* NbAsSe5, Ti atom occupying a Nb lattice site in a sheet, 1 in every 4 substituted: HSE12s (remark: doubtful) E_vac − E_F 4.88 eV
* NiAgSe3(010) surface (space group C2/m), 17.3 Å thin film: LDA (remark: doubtful: it includes the strain energy of another functional's geometry) surface formation energy 0.98 J m-2
* Rh8In (space group I4/mmm): PET-OMat-S (machine-learned potential) volume per atom 14.7 Å³/atom
* Ti2MnRh2CuGa2 (space group P-4m2), neutral Rh-on-Cu antisite, 32-atom cell: HSE06 N(E) within ~0.4 eV of E_F 0.247 states/eV per atom
* Ti10ZnSb5 (space group C2), neutral Ti vacancy (15-fold site), 32 atoms/cell: LDA (remark: doubtful: the average over energy may be far from the value at the Fermi level itself, and can even change the other way) N(E) within ~0.4 eV of E_F 1.003 states/eV per atom
* NiZn5 (space group Amm2): LDA N(E) within ~0.4 eV of E_F 0.310 states/eV per atom
* MoNi3 (space group P63/mmc), W substituting for Mo, 1 in 6: optPBE-vdW N(E) within ~0.4 eV of E_F 1.066 states/eV per atom
* CsPdTe(010) surface (space group C2/m), 9.1 Å thin film: HSE06 IP 4.51 eV